Computed values

SnS (tin monosulfide), two-dimensional (2D) nanosheet by GGA-PBE → electron affinity 3.13 eV
NaNbCl₆ (sodium hexachloroniobate), two-dimensional (2D) nanosheet, +3% biaxial strain in its plane by r²SCAN+D3(BJ)-ATM → electron affinity 5.42 eV
ScSbSe₂Te, two-dimensional (2D) nanosheet, +0.5% biaxial strain in its plane by GGA-PBE (remark: doubtful) → electron affinity 3.93 eV
HfZrO4, sheet, +1% uniaxial strain in its plane, at right angles to a shortest lattice vector by HSE06@PBE → electron affinity 2.53 eV